Calculations on an O atom (bonded to 4 In; 3.21 Å from the defect) at an O vacancy holding one H (charge -1; as H on metal; the missing O was bonded to 3 In and 1 Zn; nearest metals Zn at 1.8 Å, In at 1.8 Å, In at 2.2 Å, Zn at 2.9 Å and In at 3.2 Å) in amorphous indium-zinc oxide (2:1 In:Zn) with r2SCAN (remark: such values missed their lab check; a learned potential made the glass; it may ionize in a larger cell; metals trap two of the electrons, and in HSE06 such forms are almost never as stable as charge +1) yield a quadrupole coupling C_Q of ¹⁷O of -2.21 MHz and a field-gradient asymmetry η of 0.39.
With r2SCAN, we obtain for an O atom (bonded to 4 In; 2.98 Å from the defect) at interstitial H (charge -1; as a hydroxyl; nearest metals In at 2.3 Å, In at 2.4 Å, In at 2.4 Å, In at 2.8 Å and In at 2.9 Å) in amorphous indium gallium zinc oxide with an atomic ratio of In:Ga:Zn = 3:1:2 (remark: such values missed their lab check; a learned potential made the glass; it may ionize in a larger cell; metals trap two of the electrons, and in HSE06 such forms are almost never as stable as charge +1) a quadrupole coupling C_Q of ¹⁷O of 1.99 MHz and a field-gradient asymmetry η of 0.64.
With HSE06 on r2SCAN geometries, we obtain for an O atom (bonded to 2 In and 2 Zn; 3.76 Å from the defect) at interstitial H (charge +1; as a hydroxyl; nearest metals Ga at 2.5 Å, Zn at 2.6 Å, In at 2.7 Å, In at 2.9 Å and In at 3.1 Å) in amorphous indium gallium zinc oxide with an atomic ratio of In:Ga:Zn = 3:1:1 (remark: such values missed their lab check; a learned potential made the glass) a quadrupole coupling C_Q of ¹⁷O of -4.71 MHz.
Calculations on an O atom (bonded to 1 In, 1 Ga and 2 Zn; 2.87 Å from the defect) at interstitial H (charge +1; as a hydroxyl; nearest metals Ga at 2.5 Å, Zn at 2.5 Å, Zn at 2.6 Å, Zn at 2.7 Å and In at 2.8 Å) in amorphous In-Ga-Zn oxide (In:Ga:Zn = 1:1:4) with HSE06 on r2SCAN geometries (remark: such values missed their lab check; a learned potential made the glass) yield a quadrupole coupling C_Q of ¹⁷O of 2.10 MHz.
With r2SCAN, we obtain for an O atom (bonded to 2 In and 1 Ga; 3.74 Å from the defect) at an O vacancy holding one H (charge +1; as H on metal; the missing O was bonded to 2 In and 1 Ga; nearest metals Ga at 2.0 Å, In at 2.1 Å, In at 2.7 Å, Ga at 3.0 Å and Zn at 3.3 Å) in amorphous InGaZnO4 of low density (5.53 g/cm³) (remark: such values missed their lab check; a learned potential made the glass) a quadrupole coupling C_Q of ¹⁷O of 3.90 MHz and a field-gradient asymmetry η of 0.10.
With r2SCAN, we obtain for an O atom (bonded to 4 Ga; 2.48 Å from the defect) at an O vacancy holding one H (charge -1; as H on metal; the missing O was bonded to 3 Ga; nearest metals Ga at 1.7 Å, Ga at 1.9 Å, Ga at 2.2 Å, Ga at 2.7 Å and Ga at 3.2 Å) in Ga2O3 in the amorphous state (remark: such values missed their lab check; a learned potential made the glass; metals trap two of the electrons, and in HSE06 such forms are almost never as stable as charge +1) a quadrupole coupling C_Q of ¹⁷O of 4.03 MHz and a field-gradient asymmetry η of 0.07.
With r2SCAN, we obtain for an O atom (bonded to 2 In, 1 Ga and 1 Zn; 2.69 Å from the defect) at an O vacancy (charge 0; the missing O was bonded to 2 In, 1 Ga and 1 Zn; nearest metals Ga at 1.6 Å, In at 1.8 Å, Zn at 2.3 Å, In at 2.7 Å and In at 3.5 Å) in amorphous In-Ga-Zn oxide (In:Ga:Zn = 5:1:6) (remark: such values missed their lab check; a learned potential made the glass) a quadrupole coupling C_Q of ¹⁷O of 3.86 MHz and a field-gradient asymmetry η of 0.48.
With r2SCAN, we obtain for an O atom (bonded to 2 In and 1 Zn; 2.92 Å from the defect) at an O vacancy holding one H (charge +1; as H on metal; the missing O was bonded to 2 In, 1 Ga and 1 Zn; nearest metals In at 1.8 Å, Zn at 2.2 Å, Ga at 2.2 Å, In at 2.5 Å and Zn at 3.4 Å) in amorphous indium gallium zinc oxide with an atomic ratio of In:Ga:Zn = 1:3:6 (remark: such values missed their lab check; a learned potential made the glass; includes a lasting rearrangement of the glass) a quadrupole coupling C_Q of ¹⁷O of 3.54 MHz and a field-gradient asymmetry η of 0.85.
With LAK on r2SCAN geometries, we obtain for an O atom (bonded to 4 In; 2.99 Å from the defect) at an O vacancy (charge +2; the missing O was bonded to 3 In; nearest metals In at 2.5 Å, In at 2.9 Å, In at 3.2 Å, In at 3.6 Å and In at 3.8 Å) in In2O3 in the amorphous state (remark: such values missed their lab check; a learned potential made the glass; includes a lasting rearrangement of the glass) a quadrupole coupling C_Q of ¹⁷O of -1.82 MHz.
With LAK on r2SCAN geometries, we obtain for an O atom (bonded to 1 Ga and 2 Zn; 3.87 Å from the defect) at interstitial H (charge -1; as a hydroxyl; nearest metals Zn at 2.3 Å, Zn at 2.4 Å, Ga at 2.6 Å, Ga at 2.6 Å and Ga at 2.9 Å) in amorphous Ga-Zn oxide (Ga:Zn = 1:2) (remark: such values missed their lab check; a learned potential made the glass; metals trap two of the electrons, and in HSE06 such forms are almost never as stable as charge +1) a quadrupole coupling C_Q of ¹⁷O of 4.86 MHz.
Calculations on an O atom (bonded to 2 In and 2 Zn; 2.55 Å from the defect) at interstitial H (charge -1; as a hydroxyl; nearest metals In at 2.5 Å, In at 2.6 Å, In at 2.8 Å, In at 2.8 Å and Zn at 3.4 Å) in amorphous indium gallium zinc oxide with an atomic ratio of In:Ga:Zn = 10:1:1 with LAK on r2SCAN geometries (remark: such values missed their lab check; a learned potential made the glass; it may ionize in a larger cell; metals trap two of the electrons, and in HSE06 such forms are almost never as stable as charge +1) yield a quadrupole coupling C_Q of ¹⁷O of 1.64 MHz.
With r2SCAN, we obtain for an O atom (bonded to 2 In, 1 Ga and 1 Zn; 2.40 Å from the defect) at an O vacancy holding one H (charge +1; as H on metal; the missing O was bonded to 2 In and 2 Ga; nearest metals In at 2.0 Å, Ga at 2.3 Å, In at 2.3 Å, Ga at 2.4 Å and In at 2.9 Å) in amorphous indium gallium zinc oxide with an atomic ratio of In:Ga:Zn = 3:2:1 (remark: such values missed their lab check; a learned potential made the glass) a quadrupole coupling C_Q of ¹⁷O of 2.82 MHz and a field-gradient asymmetry η of 0.27.
Calculations on an O atom (bonded to 1 In and 2 Ga at 1.80 to 2.14 Å) in amorphous indium gallium zinc oxide with an atomic ratio of In:Ga:Zn = 2:2:1 (melt-quench model no. 6, without defects) with HSE06 on r2SCAN geometries (remark: such values missed their lab check; a learned potential made the glass) yield a quadrupole coupling C_Q of ¹⁷O of 5.44 MHz.
With LAK on r2SCAN geometries, we obtain for an O atom (bonded to 3 In and 1 Zn; 3.88 Å from the defect) at interstitial H (charge -1; as H on metal; nearest metals In at 1.8 Å, Zn at 2.3 Å, In at 2.8 Å, Zn at 3.0 Å and Zn at 3.1 Å) in amorphous In-Ga-Zn oxide (In:Ga:Zn = 4:2:3) (remark: such values missed their lab check; a learned potential made the glass; usually not the lowest form at this charge) a quadrupole coupling C_Q of ¹⁷O of -1.83 MHz.
With LAK on r2SCAN geometries, we obtain for an O atom (bonded to 3 In and 1 Zn; 2.61 Å from the defect) at an O vacancy (charge +2; the missing O was bonded to 2 In and 2 Zn; nearest metals Zn at 2.3 Å, In at 2.5 Å, In at 2.7 Å, Zn at 3.1 Å and Zn at 3.2 Å) in amorphous In-Zn oxide (In:Zn = 1:1) (remark: such values missed their lab check; a learned potential made the glass) a quadrupole coupling C_Q of ¹⁷O of 2.24 MHz.
Calculations on an O atom (bonded to 2 Ga and 1 Zn at 1.86 to 1.90 Å) in amorphous In-Ga-Zn oxide (In:Ga:Zn = 1:3:2) (defect-free, quenched sample 3) with HSE06 on r2SCAN geometries (remark: such values missed their lab check; a learned potential made the glass) yield a quadrupole coupling C_Q of ¹⁷O of 6.36 MHz.
With HSE06 on r2SCAN geometries, we obtain for an O atom (bonded to 1 In, 1 Ga and 1 Zn at 1.84 to 2.04 Å) in amorphous indium gallium zinc oxide with an atomic ratio of In:Ga:Zn = 2:3:1 (melt-quench model no. 1, without defects) (remark: such values missed their lab check; a learned potential made the glass) a quadrupole coupling C_Q of ¹⁷O of 5.39 MHz.
Calculations on an O atom (bonded to 4 Zn; to 5 Zn without the defect; 3.43 Å from the defect) at interstitial H (charge +1; as a hydroxyl; nearest metals Zn at 2.4 Å, Zn at 2.4 Å, Zn at 2.6 Å, Zn at 2.7 Å and Zn at 2.7 Å) in amorphous indium-zinc oxide (1:5 In:Zn) with HSE06 on r2SCAN geometries (remark: such values missed their lab check; a learned potential made the glass) yield a quadrupole coupling C_Q of ¹⁷O of 1.92 MHz.
With HSE06 on r2SCAN geometries, we obtain for an O atom (bonded to 2 In and 1 Ga; 2.84 Å from the defect) at an O vacancy (charge +2; the missing O was bonded to 3 In and 1 Ga; nearest metals Ga at 2.1 Å, In at 2.4 Å, In at 2.6 Å, Ga at 3.2 Å and In at 3.3 Å) in amorphous indium-gallium oxide (2:1 In:Ga) (remark: such values missed their lab check; a learned potential made the glass) a quadrupole coupling C_Q of ¹⁷O of 5.46 MHz.
Calculations on an O atom (bonded to 1 In, 1 Ga and 2 Zn at 1.93 to 2.11 Å) in amorphous indium gallium zinc oxide with an atomic ratio of In:Ga:Zn = 5:1:3 (melt-quench model no. 3, without defects) with LAK on r2SCAN geometries (remark: such values missed their lab check; a learned potential made the glass) yield a quadrupole coupling C_Q of ¹⁷O of 3.12 MHz.
Calculations on an O atom (bonded to 2 In and 1 Ga; 2.55 Å from the defect) at an O vacancy holding two H (charge 0; as two H on metals; the missing O was bonded to 3 In and 1 Ga; nearest metals In at 2.2 Å, In at 2.2 Å, In at 2.2 Å, Ga at 2.3 Å and In at 3.1 Å) in amorphous indium gallium zinc oxide with an atomic ratio of In:Ga:Zn = 4:1:1 with HSE06 on r2SCAN geometries (remark: such values missed their lab check; a learned potential made the glass) yield a quadrupole coupling C_Q of ¹⁷O of 5.68 MHz.
With HSE06 on r2SCAN geometries, we obtain for an O atom (bonded to 1 In and 2 Zn; 2.85 Å from the defect) at interstitial H (charge -1; as H on metal; nearest metals In at 1.9 Å, In at 2.3 Å, Zn at 2.6 Å, Zn at 2.9 Å and In at 3.2 Å) in amorphous indium-zinc oxide (5:1 In:Zn) (remark: such values missed their lab check; a learned potential made the glass; usually not the lowest form at this charge) a quadrupole coupling C_Q of ¹⁷O of 4.98 MHz.
Calculations on an O atom (bonded to 1 In and 2 Ga; 3.79 Å from the defect) at interstitial H (charge +1; as a hydroxyl; nearest metals Ga at 2.4 Å, In at 2.7 Å, In at 2.8 Å, Ga at 3.1 Å and Ga at 3.3 Å) in amorphous indium-gallium oxide (1:1 In:Ga) with LAK on r2SCAN geometries (remark: such values missed their lab check; a learned potential made the glass) yield a quadrupole coupling C_Q of ¹⁷O of 3.95 MHz.
Calculations on an O atom (bonded to 1 In and 2 Ga; 3.57 Å from the defect) at an O vacancy holding one H (charge +1; as H on metal; the missing O was bonded to 2 In and 2 Ga; nearest metals Ga at 1.8 Å, Ga at 2.2 Å, In at 2.3 Å, In at 2.7 Å and Ga at 3.5 Å) in amorphous indium-gallium oxide (1:2 In:Ga) with LAK on r2SCAN geometries (remark: such values missed their lab check; a learned potential made the glass; includes a lasting rearrangement of the glass) yield a quadrupole coupling C_Q of ¹⁷O of 4.75 MHz.